In8P5Sb3 (Pm); r²SCAN; density ρ 5.146 g/cc; average nearest-neighbor distance ⟨dNN⟩ 2.609 Å; lattice parameter along the a axis 7.117 Å; b lattice parameter 4.329 Å; c 15.07 Å; lattice angle β of the conventional cell 90.01 deg
Nb3SeTe8 (C2/m, #12); r²SCAN (remark: doubtful: it includes the strain energy of another functional's geometry); E_f -0.28 eV per atom
Al2Ir2MgNiZr3 (Amm2, #38); r2SCAN+SOC; mean density of states in a window of roughly ±0.2 eV centred on EF 0.599 states/eV per atom
SnGe2Si2 (Cm); PET-MAD-S 1.6 (machine-learned potential) (remark: without LO-TO splitting); highest phonon wavenumber at q = 0 (without LO–TO splitting) 461 1/cm